First-principles data

La4FeAu (C2/c) by DFT (r2SCAN) -> field gradient Vzz (Au) -12.2 ×10²¹ V/m², field gradient's asymmetry (Au) 0.92, quadrupole coupling size (Au) 162 MHz, highest NQR line (Au) 91.6 MHz
Fe2AuAl3 (P4/mmm) by r2SCAN+SOC -> orbital moments (spins along c, Fe) 0.052 μB, orbital moments (spins along c, Au) 0.006 μB, orbital moments (spins along a, Fe) 0.042 μB, orbital moments (spins along a, Au) 0.015 μB
WMo2Te6 (P3m1) by r2SCAN+SOC (remark: The undoped crystal's own electrons and holes change the coefficient by 10 μV/K or more up to 10¹⁸ per cm³ at 600 K and up to 10¹⁹ at 900 K, and the second set's often at heavier doping and lower temperature too. Those values hang on the gap, and on giving electrons and holes the same relaxation time. r2SCAN usually makes a gap too narrow. HSE06 gives these bands a gap of 0.87 eV) -> undoped Seebeck coefficient with scattering by density of states (300 K) 952 μV/K
CaAl2Si2-type BaCd2As2, conduction electrons by HSE06+SOC -> Seebeck coefficient at 900 K (doping 1e+18 per cm³) -491 μV/K, Seebeck coefficient at 900 K (doping 1e+19 per cm³) -303 μV/K, Seebeck coefficient at 900 K (doping 1e+20 per cm³) -136 μV/K
HfSnO4 (Cmmm), Mn_Hf defect, at the defect's most favorable μ limit by r2SCAN with HSE06 band edges (remark: further charges may be stable) -> formation energy with Fermi level at valence band top (charge +3) 0.78 eV, formation energy with Fermi level at valence band top (charge +1) 0.75 eV, formation energy with Fermi level at valence band top (charge 0) 0.63 eV, formation energy with Fermi level at valence band top (charge -1) 3.39 eV, formation energy with Fermi level at valence band top (charge -2) 6.81 eV
TiV5 (C2/m) by r2SCAN+SOC -> magnetic anisotropy constant 0.033 MJ/m³, magnetic anisotropy energy 0.0036 meV per magnetic atom
K2PbP4O12 (I-4) by DFT (r2SCAN) -> rms displacement at 298 K (K, c) 0.137 Å, rms displacement at 298 K (K, perpendicular to c) 0.165 Å, rms displacement at 298 K (Pb, c) 0.113 Å, rms displacement at 298 K (Pb, perpendicular to c) 0.101 Å, rms displacement at 298 K (P, c) 0.098 Å, rms displacement at 298 K (P, perpendicular to c) 0.096 Å
VZn5 (Cmmm) by DFT (r2SCAN) -> Neel temperature 710 K, mean field temperature 822 K, Curie Weiss temperature -128 K, magnon bandwidth 380 meV, fastest magnon speed 120 km/s, slowest magnon speed 75 km/s
Zr-Ni-Cu metallic glass (14 at.% Ni and 13 at.% Cu, balance Zr) by DFT (r2SCAN) (remark: a learned potential made the glass) -> Young's modulus 53.332 GPa
Sr8Pt2Au (C2/m) by DFT (r2SCAN) -> field gradient Vzz (Pt) -7.21 ×10²¹ V/m², field gradient's asymmetry (Pt) 0.02, field gradient Vzz (Au) -8.62 ×10²¹ V/m², field gradient's asymmetry (Au) 0.55, quadrupole coupling size (Au) 114 MHz, highest NQR line (Au) 59.8 MHz
CaMgAu2Al (I-4m2) by DFT (r2SCAN) -> field gradient Vzz (Au) 18.0 ×10²¹ V/m², field gradient's asymmetry (Au) 0.73, quadrupole coupling size (Au) 238 MHz, highest NQR line (Au) 129 MHz
La2Ni3IrP4 (P-4m2) by DFT (r2SCAN) -> field gradient Vzz (Ir) -13.1 ×10²¹ V/m², field gradient's asymmetry (Ir) 0.00
TaVPdAu (P4mm) by DFT (r2SCAN) -> field gradient Vzz (Au) -15.5 ×10²¹ V/m², field gradient's asymmetry (Au) 0.11, quadrupole coupling size (Au) 205 MHz, highest NQR line (Au) 103 MHz
Y2Ir2In (Immm) by DFT (r2SCAN) -> field gradient Vzz (Ir) -23.1 ×10²¹ V/m², field gradient's asymmetry (Ir) 0.83, quadrupole coupling size (Ir) 456 MHz, highest NQR line (Ir) 253 MHz
V5Pd4Pt (P4/mmm) by r2SCAN+SOC -> magnetic anisotropy constant -0.78 MJ/m³, magnetic anisotropy energy -0.14 meV per magnetic atom
La2Cu3AuAs4 (P-4m2), 197Au Mössbauer spectrum by DFT (r2SCAN) -> quadrupole splitting (Au) -0.31 mm/s, field gradient Vzz (Au) -2.92 ×10²¹ V/m², field gradient's asymmetry (Au) 0.00